Simulation summary

Calculations on a surface N atom (bonded to 2 Si, and to C of the adsorbate; 0.3 Å below the adsorbate-free surface's top heavy atom) beside reacted CHF3 (split into CHF (on N) and 2 × F (on Si)) on bare β-Si3N4(0001) (coverage 0.67 per nm²) with PBEsol ΔSCF on r2SCAN+rVV10 geometries (remark: its lab check passed, but had no case like this; the surface is metastable, as it has a lower form; other products may be lower; less sure, as electrons probably drifted into a level that the hole pulls down) yield a core-level N 1s binding energy (from the vacuum level of the adsorbate-free surface, calibrated to one measured line) of 405.27 eV and a core-level N 1s binding-energy shift (relative to the substrate's own line) of 2.46 eV. With r2SCAN ΔSCF on r2SCAN+rVV10 geometries, we obtain for an N atom (in C7H11NZr; bonded to 2 C and Zr, and to Hf of the surface) of the adsorbed product of the step O-H* + O-Zr(C5H5)(NMe2)2* → (O)2Zr(C5H5)(NMe2)* + HNMe2 (earlier: ZrCp(NMe2)3 binds at O-H and loses NMe2 as HNMe2) on hydroxyl-covered monoclinic HfO2(-111) with OH densities of 2.3 nm⁻² (terminal) and 2.3 nm⁻² (bridging) (coverage 0.76 × 10¹⁴ cm⁻²) (remark: its lab check passed, but had no case like this; the product may have lower forms) a core-level N 1s binding energy (from the vacuum level of the adsorbate-free surface, calibrated to one measured line) of 403.01 eV. Calculations on an N atom (in a molecule with no bond to the surface; bonded to 2 H and C; accepting an H bond from O, donating an H bond to O) of intact adsorbed MeNH2 on α-cristobalite SiO2(101) with 4.9 Q³ silanols/nm² (coverage 0.61 × 10¹⁴ cm⁻²) with PBEsol ΔSCF on r2SCAN+rVV10 geometries (remark: its lab check passed, but had no case like this) yield a core-level N 1s binding energy (from the vacuum level of the adsorbate-free surface, calibrated to one measured line) of 405.59 eV.